formula; symmetry; case; functional; remark; substitution energy [eV]
Al2SbAs; P-4m2; S substituting for As, 1 in 8; SevenNet-l3i5 (machine-learned potential); -; -0.06
Sb4S3Se3; Pmc21; As substituting for Se (5-fold site), 1 in 12; revPBE+D3(BJ); doubtful: it includes the strain energy of another functional's geometry; 1.44
CoAl₃; Pm-3m; Ga_Al defect, 1 out of 24; GGA-PBEsol; -; 0.22
KPd2O3; R-3m; Ba substituting for K, 1 in 8; r²SCAN+rVV10; doubtful: it includes the strain energy of another functional's geometry; -1.88
Mg₂ZnO₃; C2/c; In_Zn defect, 1 out of 6; GGA-PBE; -; 2.10
rock salt SrSe; Fm-3m; As_Se defect, 1 out of 16; DFT-LDA; -; 3.08
Zn3In2Te6; P3m1; Hg substituting for In (4-fold site), 1 in 6; rVV10; -; 0.46
alpha-LiGaO2; R-3m; F substituting for O, 1 in 14; r2SCAN meta-GGA; -; 2.10
Sn4S7Se; Pm; Bi substituting for Sn (site 4 of 4), 1 in 8; PET-OMat-S+D3(BJ) (machine-learned potential); -; 1.20
NaLiN2O6; R-3; Ca substituting for Li, 1 in 4; GGA-PBE; -; -0.96
beta-Bi₂Pd; -; Sb_Bi defect, doped at 1 in 18, biaxially strained by -1.2% in the (001) plane; MACE-MPA-0 (machine-learned potential); doubtful: it includes the strain energy of another functional's geometry; 0.01
MgZnO₂; Amm2; Ga_Zn defect (site 3 of 3), 1 out of 6; GGA-PBEsol; -; 0.93